Computed values

Crystal	Space group	System	Theory	Remark	Effective mass of electrons [m₀]
AlGaIn₂Te₄	C2, no. 5	-	r2SCAN	-	0.33
Au2AsPO8	C2	-	r²SCAN+D3(BJ)	-	2.68
GaAl4P4Sb	C2	-	v2-sregTM	-	0.38
AsMgPSi	Cc, no. 9	-	LDA	-	0.35
KPtRbTe₂	Imm2, no. 44	-	LDA	doubtful	0.39
NaSSeY	R3m, no. 160	-	r²SCAN+D3(BJ)-ATM	-	0.53
Al₄As₄InSb	R3m, no. 160	-	SG4	-	0.07
PtS₂Se₄Sn₂	C2/m, no. 12	-	rev-vdW-DF2	doubtful	0.32
CuMgP	P6₃mc, no. 186	-	HSE06	doubtful	0.37
Ca₃MgO₁₂	C2, no. 5	-	PBEsol	-	1.89
Ca₂I₆Pb	P-31m, no. 162	free-standing 2D crystal, 3-layer slab	r²SCAN+D3(BJ)	-	0.77
LaNa₂S₂SbTe₂	P2/m, no. 10	-	LDA	-	0.20
AgBi3O4Br2	Amm2	-	PBEsol	-	0.40
Ba₃Bi₂Na₃Sb	P-62m, no. 189	-	BEEF-vdW	-	0.10
HfO₆SiSn₂	R3, no. 146	-	LDA	-	0.99
CaI₄Tl₂	C2/m, no. 12	-	HSE06	-	0.46
Mg₂N₃Ta	C2/c, no. 15	-	PBEsol	-	0.58
Ag₂Ba₂Cu₂S₃Se	Cm, no. 8	-	PBEsol	doubtful	0.48
AgCuIn2S4	I-42m	-	r2SCAN	-	0.08
Re₂SSe₂Te	P-1, no. 2	free-standing 2D crystal, 1-layer slab	rev-vdW-DF2	-	3.76
Re2S3Se	P-1	sheet, 1 layer	rev-vdW-DF2	-	0.62
yttrium disulfide	C2/m, no. 12	-	r2SCAN	-	0.44
Cl₃HMn	P-1, no. 2	-	rVV10	not the ground state; doubtful	2.24
monoclinic GaTe	C2/m	sheet, 1 layer	r²SCAN+D3(BJ)	-	0.31
Ga2BP3	Cm	-	r²SCAN+SOC	-	0.31
Cd₂S₂TeZn	Cm, no. 8	-	LDA	-	0.07
S₂Se₂SiSn₂	Cm, no. 8	-	mBJ	doubtful: the cells may differ in a second way, such as a distortion that only some of them made, so their differences needn't come from the stated change	0.63
Cs2Rb2Na4SeS3	I4mm	-	PBEsol	-	0.26
CdHgTe₈Zn₆	Cm, no. 8	-	PBEsol	-	0.06
BeS₃Zn₂	Imm2, no. 44	-	r2SCAN	doubtful	0.25
ThNAt	P4/nmm	sheet, 1 layer	MS0	-	0.55
Ag₃O₄Sb	P4₁22, no. 91	-	HSE06	-	0.35